DFT results

Mg3ZnO4 (space group Cm) / DFT-PBEsol / average volume per atom: 11.9 A^3/atom
Ga2Ge (space group I4/mcm) / DFT-PBEsol / average volume per atom: 18.9 A^3/atom